## AlB2-type ZrB2 in P6/mmm, interstitial O
r2SCAN meta-GGA results
ΔV on adding one O atom: 11.8 Å^3
Δμ_tot of the cell upon incorporation of a single O atom: 0.00 μ_B

## Zr3Al3C5 in #194, O_i defect
r2SCAN meta-GGA results
ΔV on adding one O atom: 8.7 Å^3
Δμ_tot of the cell upon incorporation of a single O atom: 0.00 μ_B

## cobalt carbodiimide in #194, O_i defect
r2SCAN meta-GGA results
ΔV on adding one O atom: 7.1 Å^3
Δμ_tot of the cell upon incorporation of a single O atom: 0.00 μ_B

## Pd5Si in #12, O_i defect
r2SCAN meta-GGA results
ΔV on adding one O atom: 11.3 Å^3
Δμ_tot of the cell upon incorporation of a single O atom: 0.00 μ_B

## Hf5Si3N in #193, O_i defect
r2SCAN meta-GGA results
remark: with one N atom pushed out of its site
ΔV on adding one O atom: 5.3 Å^3

## Mg2Pt6B in #123, O_i defect
r2SCAN meta-GGA results
ΔV on adding one O atom: 8.9 Å^3
Δμ_tot of the cell upon incorporation of a single O atom: 0.00 μ_B

## Mn3C2 in #167, O_i defect
r2SCAN meta-GGA results
ΔV on adding one O atom: 6.6 Å^3
Δμ_tot of the cell upon incorporation of a single O atom: 0.72 μ_B

## PtSi64 in #166, O_i defect
r2SCAN meta-GGA results
ΔV on adding one O atom: 11.6 Å^3
Δμ_tot of the cell upon incorporation of a single O atom: 0.00 μ_B